| Formula | Symmetry | Theory | Result |
|---|---|---|---|
| ScAgZnAl | F-43m | DFT-PBEsol | D(E) averaged from about 0.2 eV below to about 0.2 eV above EF 0.302 states/eV per atom; average vF 7.932 10⁵ m/s |
| GaCu₂Sc | P4/mmm | DFT-HSE06 | stiffness matrix element C13 85.51 GPa; stiffness matrix element C33 130.5 GPa; stiffness matrix element C44 18.34 GPa; ν_VRH 0.383; longitudinal wave velocity of the polycrystalline aggregate 4.365 km s⁻¹; transverse wave speed cT in a polycrystalline solid 1.903 km s⁻¹ |